Calculations on BaMnPtO6 (P312) with CHGNet 0.3.0 (machine-learned potential) yield an elastic stiffness constant C44 of 23.31 GPa, a polycrystalline Poisson's ratio ν (Hill average) of 0.349, a longitudinal sound speed in the polycrystalline material of 4.127 km/s, a transverse acoustic velocity vT in polycrystalline form of 1.990 km/s and a θD from the mean sound velocity of 268.4 K.

Calculations on a Ti2NbPt3(001) slab (Imma) (17.7 Å thick) with PBEsol yield a vacuum work function of 4.44 eV.

With PBEsol, we obtain for a neutral missing Si atom (VSi) (next to 4 Mo, 6 Si and 2 W) in W2TiMoSi4 (Pmm2) (32-atom cell, μi = μi(pure element)) a defect formation enthalpy ΔHf of 2.88 eV.

Calculations on a neutral Ir antisite on the Si site (IrSi) in LaIr2GeSi (I4mm) (25-atom cell, μi = μi(pure element)) with PET-OMat-S (machine-learned potential) yield a defect formation enthalpy ΔHf of 1.63 eV.

Calculations on VPd5 (Cmmm) with PET-OMat-S (machine-learned potential) yield a ΔEf of -0.23 eV/atom.

Calculations on an Au2ZnGa2(0001) slab (P-3m1) (10.5 Å thick) with PBEsol yield a DOS near EF (about ±0.2 eV) of 0.304 states/eV per atom.

With r²SCAN, we obtain for Sn2Si5GeC2 (Cm) a ΔEf of 0.35 eV/atom.

With HSE06, we obtain for Rb5SrK2Zn4Ge4 (Cm) (long dopant–dopant distance) a calculated largest spacing between adjacent energy levels near the Fermi level of 0.425 eV and a largest local magnetic moment (spin contribution) of 0.000 μB.

Calculations on a Hf4AuZnN2(11-20) slab (P-6m2) (8.0 Å thick) with HSE06 yield a vacuum work function of 3.28 eV.

Calculations on Hf4Co7Si6 (Im-3m) with r²SCAN yield an a of 7.634 Å.

Calculations on ZrPt12In3 (P4/mmm) with PBEsol yield a DOS near EF (about ±0.4 eV) of 0.575 states/eV per atom.

Calculations on Mg5ZnGeO8 (Immm) with MACE-MPA-0 (machine-learned potential) yield a bulk modulus B0 of 132 GPa.

Calculations on a Sc4InGaN2(11-20) slab (P-6m2) (8.0 Å thick) with r²SCAN yield a DOS near EF (about ±0.2 eV) of 0.592 states/eV per atom.

Calculations on Fe substituting for Te in hexagonal GaTe (P63/mmc) (1 in 16) with rVV10 yield an energy of substitution of 3.47 eV.

Calculations on Cs at the K position (CsK) in K2MnF6 (Fm-3m) (1-in-8 replacement) with evGW@r2SCAN yield a calculated largest spacing between adjacent energy levels near the Fermi level of 9.400 eV and a calculated energy gap between occupied and unoccupied states of 9.400 eV.

With HSE06, we obtain for the (110) surface of PtPdZn4 (C2/m) (13.4 Å film) a DOS near EF (about ±0.2 eV) of 0.263 states/eV per atom.